DFT results

At the r2SCAN shifted to the HSE06 gap+SOC level, TlLuBeF6 (P2_1/m) shows a refractive index at long wavelengths of 1.65, an electronic permittivity of 2.73, a refractive index at 589 nm of 1.67, a birefringence at long wavelengths of 0.017, a birefringence at 589 nm of 0.018 and a Abbe number of 47.
According to r2SCAN+rVV10 shifted to the HSE06 gap, Gd3Au3Bi4 (I-43d) has a refractive index at long wavelengths of 5.26, an electronic permittivity of 27.6, a refractive index at 589 nm of 4.76, an onset of direct absorption at 1 per μm of 0.95 eV, a calculated onset above band gap of 0.24 eV and an onset of direct absorption at 10 per μm of 1.12 eV.
According to r2SCAN+rVV10 shifted to the HSE06 gap, C4H8N2OS (P21/c) has a refractive index at long wavelengths of 1.73, an electronic permittivity of 2.98, a refractive index at 589 nm of 1.77, a birefringence at long wavelengths of 0.219, a birefringence at 589 nm of 0.254 and a Abbe number of 25.
At the r2SCAN shifted to the HSE06 gap level, Ho3CuSiS7 (P63) shows a refractive index at long wavelengths of 2.57, an electronic permittivity of 6.61, a refractive index at 589 nm of 2.71, a birefringence at long wavelengths of 0.068, a birefringence at 589 nm of 0.089 and a Abbe number of 14.
At the r2SCAN shifted to the HSE06 gap level, In2TeO6 (indium tellurate) (Pnnm) shows a refractive index at long wavelengths of 1.88, an electronic permittivity of 3.54, a refractive index at 589 nm of 1.92, a birefringence at long wavelengths of 0.067, a birefringence at 589 nm of 0.067 and a Abbe number of 33.
At the r2SCAN shifted to the HSE06 gap level, ScInS2 (R-3m) shows a refractive index at long wavelengths of 2.93, an electronic permittivity of 8.59, a refractive index at 589 nm of 3.34, a birefringence at long wavelengths of 0.147, a birefringence at 589 nm of 0.204 and an onset of direct absorption at 1 per μm of 2.36 eV.
At the r2SCAN+rVV10 shifted to the HSE06 gap level, MnSb4S7 (C2/m) shows a refractive index at long wavelengths of 3.69, an electronic permittivity of 13.6, a refractive index at 589 nm of 4.14, a birefringence at long wavelengths of 0.841, a birefringence at 589 nm of 0.474 and an onset of direct absorption at 1 per μm of 1.27 eV.
At the r2SCAN shifted to the HSE06 gap+SOC level, IrSCl (P3m1) shows a refractive index at long wavelengths of 2.84, an electronic permittivity of 8.08, a refractive index at 589 nm of 3.18, a birefringence at long wavelengths of 0.583, a birefringence at 589 nm of 0.744 and an onset of direct absorption at 1 per μm of 2.40 eV.